When Ni2AsP (P21/c) is calculated with r²SCAN, the calculated electronic band gap is 0.0 eV. We ran r²SCAN+rVV10 on the barium manganese gold antimonide Ba2MnAu3Sb4 (P-4m2) and found that its calculated electronic band gap is 0.0 eV.